Computed values

r2SCAN+rVV10 predicts that TlAgI2 [I4/mcm] has a K/μ of 2.48, a speed of longitudinal sound waves of 2.31 km/s, a transverse sound velocity of 1.18 km/s, a mean sound velocity vm of 1.33 km/s, a Debye temperature (ΘD) of 123 K and a κ_min of 0.25 W/m-K.
r2SCAN+rVV10 gives Nb₂AuSe₄ [P3m1] a mean atomic volume of 21.2 Å^3/atom.
r2SCAN+U+rVV10 gives TiAtCl₂ [Amm2] a computed minimum direct energy gap of 1.51 eV and a computed Eg (with SOC) of 1.27 eV.
r2SCAN+rVV10 predicts that Mg₂AgGeSe₄ [I4̄2m] has an electric field gradient Vzz at Ag of 2.76 ×10²¹ V/m², a quadrupole asymmetry parameter for silver of 0.00, an electric field gradient Vzz at Mg of 0.34 ×10²¹ V/m², a quadrupole asymmetry parameter for magnesium of 0.00, a magnitude of the Mg quadrupole coupling constant of 1.62 MHz and a position of the highest-frequency peak in the magnesium NQR spectrum of 0.487 MHz.
r2SCAN gives Sc8PSe3S3 [R-3m] a ΔEf of -1.82 eV/atom.
r2SCAN predicts that Zn₄Pt₄Mg₅ [I4/m] has an ε2 at 0.5 eV excluding the intraband (Drude) term of 151, an ε2 at 0.75 eV excluding the intraband (Drude) term of 83, an ε2 at 1 eV excluding the intraband (Drude) term of 40, an ε2 at 1.25 eV excluding the intraband (Drude) term of 28, an ε2 at 1.5 eV excluding the intraband (Drude) term of 22 and an ε2 at 2 eV excluding the intraband (Drude) term of 15.
r2SCAN gives SnTaNi₂ [P6₃/mmc] a mean Bader atomic volume of nickel of 13.2 Å3, a mean Bader atomic volume of tantalum of 14.8 Å3 and a mean Bader atomic volume of tin of 17.8 Å3.
r2SCAN gives Sc2NiP [P21/m] a ΔEf of -1.06 eV/atom.